First-principles data

[HSE06+SOC] AuTe2I (space group Pmma, orthorhombic): Seebeck coefficient along c at zero doping and T = 300 K = -47 uV/K, Seebeck coefficient along c at zero doping and T = 600 K = -76 uV/K, Seebeck coefficient along c at zero doping and T = 900 K = -88 uV/K